According to r²SCAN, the (001) face of ScPtIn2 in Cmcm (3.8 Å thick) has a N(E) within ~0.2 eV of EF of 1.402 states/eV per atom.